Computed values

Q: What does GGA-PBEsol give for zinc tin trioxide (ZnSnO₃) [Pca2₁] (remark: doubtful)?
A: The hole effective mass m_h* harmonically averaged over directions is 2.384 mₑ.

Task: estimate the GGA-PBE result for cesium triiodogermanate (CsGeI₃) [P4/mbm].
Answer: hole effective mass m_h* harmonically averaged over directions 0.076 mₑ

Task: estimate the GGA-PBE result for KScSn₂O₆ [Amm2].
Answer: hole effective mass m_h* harmonically averaged over directions 1.652 mₑ

Q: What does GGA-PBE give for AgLiTa₂O₆ [Cmmm] (6 GPa)?
A: The hole effective mass m_h* harmonically averaged over directions is 0.830 mₑ.

Q: What does r2SCAN+D3(BJ)-ATM give for ScInSiGeO₇ [P1] (-1.2% (001) biaxial strain)?
A: The hole effective mass m_h* harmonically averaged over directions is 2.026 mₑ.

Q: What does LAK give for Sc₂S₂Se [P3̄m1]?
A: The hole effective mass m_h* harmonically averaged over directions is 1.153 mₑ.

Q: What does GGA-PBEsol give for BST 50/50 (BaSrTi₂O₆) [Pm] (-1.2% (001) biaxial strain)?
A: The hole effective mass m_h* harmonically averaged over directions is 1.318 mₑ.

Q: What does r2SCAN+SOC give for La₂PbHfO₆ [R3̄] (3 GPa)?
A: The hole effective mass m_h* harmonically averaged over directions is 0.874 mₑ.

Q: What does optB88-vdW give for MgZn2O3 [Cc] (-1.5% uniaxial strain along [001])?
A: The hole effective mass m_h* harmonically averaged over directions is 0.768 mₑ.

Task: estimate the PBE+D4 result for KLi₆BiO₆ [R3̄m] (uniaxially strained by +1% along [11̄00]).
Answer: hole effective mass m_h* harmonically averaged over directions 1.785 mₑ, energy relative to the unstrained structure 0.323 meV per atom and uniaxial normal stress (compression negative) 0.980 GPa

Task: estimate the rSCAN result for Al₂PAs [Cm].
Answer: hole effective mass m_h* harmonically averaged over directions 0.349 mₑ

Q: What does GGA-PBEsol give for NaLi₃H₄ [Pmmm] (-0.75% (100) biaxial strain)?
A: The hole effective mass m_h* harmonically averaged over directions is 0.622 mₑ, the energy relative to the unstrained structure is 0.599 meV per atom and the mean in-plane stress (negative in compression) is -0.696 GPa.